Computed values

r2SCAN on r2SCAN+rVV10 geometries run on freestanding ZrO₂ membrane with (101) faces and 6 cation layers, derived from the tetragonal P42/nmc polymorph, planes indexed in a 3.6 × 3.6 × 5.2 Å lattice, bare surfaces, 1 beryllium replacing zirconium and 1 oxygen vacancy per 45 Å² cell, dopants in the middle of the film (remark: not checked against measurements; the doped film is only metastable) finished: Be solution energy with wurtzite BeO as the Be source and monoclinic ZrO₂ as the sink = 2.511 eV per Be, magnitude of the doping-induced change in the vacuum-level step = 0.29 eV